DFT results

1. PbZn₂HgS₄ [I4̄2m, #121]: DFT (r2SCAN) hole mass (harmonic mean over directions) 1.072 m_e, highest zone-centre vibration of the computed cell 292.5 cm⁻¹
2. Na₂TlNbO₄ [I4̄2m, #121]: r2SCAN+D3(BJ) lowest optical phonon at the zone centre (negative if imaginary) 28.07 cm⁻¹, mean electronic relative permittivity 3.680, long-wavelength refractive index (mean over directions) 1.918, birefringence (extraordinary less ordinary index) -0.008